Calculated properties

formula & system & functional & remark & reaction energy without zero-point or thermal corrections [eV] & Gibbs free energy of reaction at 200 °C and 1 bar partial pressure of each gas [eV] & Gibbs free energy of reaction at 300 °C and 1 bar partial pressure of each gas [eV] & Gibbs free energy of reaction at 400 °C and 1 bar partial pressure of each gas [eV] \\
\hline
the reaction Ni(iPr-dad)2(g) + 1/2 [AlCl3]2(g) + 3/2 H2(g) → NiAl(s) + 2 iPr-dad(g) + 3 HCl(g) & iPr-dad: 1,4-diisopropyl-1,4-diazabutadiene & RPBE//rev-vdW-DF2 & this method missed its lab check, putting depositions too far uphill & 1.77 & -0.11 & -0.48 & -0.85 \\
reaction Ni(EtCp)2(g) + 2/3 Si3H8(g) → NiSi2(s) + 2 cyclo[C(CHCH3)CHCHCHCH](g) + 11/3 H2(g) & - & RPBE//rev-vdW-DF2 & this method missed its lab check, putting depositions too far uphill & -0.03 & -2.70 & -3.16 & -3.64 \\
reaction Ru(PhEt)(chd)(g) + O3(g) → Ru(s) + PhEt(g) + C6H6(g) + O2(g) + H2O(g) & PhEt: ethylbenzene, chd: 1,3-cyclohexadiene & rev-vdW-DF2 & this method missed its lab check, putting depositions too far uphill & -4.72 & -6.32 & -6.64 & -6.96 \\
the reaction Cu(hfac)(vtms)(g) + 18/5 H2O(g) → Cu(s) + vtms(g) + 14/5 CO2(g) + 11/10 C2H2(g) + 6 HF(g) & hfac: hexafluoroacetylacetonate, vtms: vinyltrimethylsilane, SiC5H12 & r2SCAN+rVV10//rev-vdW-DF2 & this method missed its lab check, putting depositions too far uphill & 1.35 & -3.59 & -4.53 & -5.48 \\
reaction Zr(CH3)2Cp2(g) + 37/6 SiH2Cl2(g) → ZrSi2(s) + CpH(g) + 25/6 SiCl2(g) + 7/2 C2H4(g) + 13/6 H2(g) + 4 HCl(g) & - & rev-vdW-DF2 & this method missed its lab check, putting depositions too far uphill & 9.89 & 4.46 & 3.37 & 2.30 \\
reaction Ir(C2H4)2(acac)(g) + 2 N2H4(g) → Ir(s) + 3/2 C2H4(g) + 4 HCN(g) + 2 CO(g) + 13/2 H2(g) & acac: acetylacetonate & r2SCAN+rVV10//rev-vdW-DF2 & this method missed its lab check, putting depositions too far uphill & 8.68 & -0.64 & -2.19 & -3.75 \\
reaction Mo((CH3)3CN)2(N(CH3)2)2(g) + N2H4(g) → MoN(s) + 2 CH3C(CH2)CH3(g) + 4 HCN(g) + 7 H2(g) + 1/2 N2(g) & - & optB88-vdW//rev-vdW-DF2 & this method missed its lab check, putting depositions too far uphill & 7.32 & -2.25 & -3.83 & -5.44 \\
reaction 3 HfCpCl3(g) + 11/2 (CH3)2NNH2(g) → Hf3N4(s) + 3 CpH(g) + 11/2 CH3NCH2(g) + 3/2 H2(g) + 1/2 N2(g) + 9 HCl(g) + 1/2 NH3(g) & - & RPBE//rev-vdW-DF2 & this method missed its lab check, putting depositions too far uphill & 7.36 & -2.12 & -3.69 & -5.27 \\
the reaction Ni(Me-amd)2(g) + Al(C2H5)3(g) → Ni(s) + Al(Me-amd)(C2H5)2(g) + CH3NC(CH3)NCH2(g) + C2H6(g) & Me-amd: N,N'-dimethylacetamidinate & optB88-vdW//rev-vdW-DF2 & this method missed its lab check, putting depositions too far uphill & -1.85 & -2.51 & -2.64 & -2.77 \\
reaction Ru(EtCp)2(g) + 1/2 [Al(N(CH3)2)3]2(g) → RuAl(s) + 2 cyclo[C(CHCH3)CHCHCHCH](g) + 3 CH3NCH2(g) + 5/2 H2(g) & - & r2SCAN+rVV10//rev-vdW-DF2 & this method missed its lab check, putting depositions too far uphill & 7.24 & 1.76 & 0.80 & -0.16 \\
the reaction Pt(MeCp)(CH3)3(g) + 9 N2H4(g) → Pt(s) + 9 HCN(g) + 8 H2(g) + 9 NH3(g) & - & r2SCAN+rVV10//rev-vdW-DF2 & this method missed its lab check, putting depositions too far uphill & 3.03 & -10.30 & -12.53 & -14.79 \\